First-principles data

With OFR2, we obtain for Hf substituting for Ti in TiNiGe (P4/nmm) (1 in 8) a density of states within about 0.4 eV of the Fermi level of 0.562 states/eV per atom.
With BEEF-vdW, we obtain for Pb substituting for Al in Sc4Cu2GaAl (R-3m) (1 in 4) a density of states within about 0.4 eV of the Fermi level of 0.746 states/eV per atom.
Calculations on a P_{Te} center in kotulskite (PdTe) (1 of 16 replaced) with DFT (LDA) yield a density of states within about 0.4 eV of the Fermi level of 0.515 states/eV per atom.
Calculations on SmTlS2 (R-3m) with DFT (r2SCAN) yield a density of states within about 0.4 eV of the Fermi level of 0.613 states/eV per atom, a spin polarisation near the Fermi level of 84.25 % and a largest spin moment on one atom of 5.183 μB.
With DFT-PBEsol, we obtain for a neutral V_{Hf} center (next to 3 C and 3 N) in HfZrCN (P3m1) (supercell of 32 atoms) a density of states within about 0.4 eV of the Fermi level of 0.332 states/eV per atom.
With DFT (r2SCAN), we obtain for NbVMoSi (Ama2) a density of states within about 0.4 eV of the Fermi level of 0.700 states/eV per atom, a shear modulus (Hill average) of 118.4 GPa, a Young's modulus (Hill average) of 300.9 GPa, an energy of mixing from V2MoSi and Nb2MoSi in the P42/mmc structure of 15.41 meV/atom, a Poisson's ratio (Hill average) of 0.271 and a longitudinal speed of sound in a polycrystal of 7.037 km/s.
With r²SCAN+rVV10, we obtain for a Br_{S} center (next to 1 Ag, 2 In and 1 Sn) in AgIn3Sn2S8 (R3m) (1 of 16 replaced) (remark: doubtful: the average over energy may be far from the value at the Fermi level itself, and can even change the other way) a density of states within about 0.4 eV of the Fermi level of 0.068 states/eV per atom.
Calculations on La8Al2Sb2SeS3 (C2/m) with vdW-DF2 yield a density of states within about 0.4 eV of the Fermi level of 0.640 states/eV per atom.
With hybrid DFT (HSE06), we obtain for B substituting for N in Zr5Ge3N (P63/mcm) (1 in 4) a density of states within about 0.4 eV of the Fermi level of 0.384 states/eV per atom.
Calculations on an Ag_{Au} center (next to 8 Au and 6 Mg) in Mg2Au4Sn (C2/m) (1 of 24 replaced) with hybrid DFT (HSE06) (remark: doubtful) yield a density of states within about 0.4 eV of the Fermi level of 0.256 states/eV per atom.
Calculations on Bi substituting for Ru in B2 RuAl (Pm-3m) (1 in 16) with HSE12s yield a density of states within about 0.4 eV of the Fermi level of 0.346 states/eV per atom.
Calculations on a Hf_{V} center in Ta2VRu5 (Pbam) (1 of 4 replaced) with DFT-PBEsol yield a density of states within about 0.4 eV of the Fermi level of 0.593 states/eV per atom.
With mTASK, we obtain for a W_{Ta} center (site 3 of 3) in ZrTa5Al2C4 (P-3m1) (1 of 20 replaced) a density of states within about 0.4 eV of the Fermi level of 0.220 states/eV per atom.
Calculations on a Nb_{Pd} center in TiPdGe (P31m) (1 of 9 replaced) with HSEsol (remark: doubtful: the average over energy may be far from the value at the Fermi level itself, and can even change the other way) yield a density of states within about 0.4 eV of the Fermi level of 0.388 states/eV per atom.
Calculations on a neutral V_{S} center (site 3 of 7) in ZrSn3S7Te (P3m1) (supercell of 36 atoms) with r²SCAN+D3(BJ) yield a density of states within about 0.4 eV of the Fermi level of 0.179 states/eV per atom.
With PBEsol+SOC, we obtain for CoAg (P-3m1) a density of states within about 0.4 eV of the Fermi level of 0.955 states/eV per atom, a largest spin moment on one atom of 1.797 μB and a largest orbital moment on one atom, in size of 0.109 μB.